First-principles data

Compound & Symmetry & System & Method & Remark & Result \\
\hline
SmNdFe17 & R3m & - & PBE & 4f levels left out & calculated E$_{CBM}$ − E$_{VBM}$ over the mesh k-points only (may exceed the true E$_{g}$, taken as 0 if below 0.1 eV) 0.00 eV \\
rhombohedral Cs$_{2}$Al$_{2}$SO$_{3}$ & R$\bar{3}$m & +1.5% biaxial (0001) strain at constant perpendicular cell length & HSE06@PBE & - & calculated E$_{g}$ (direct) 4.508 eV \\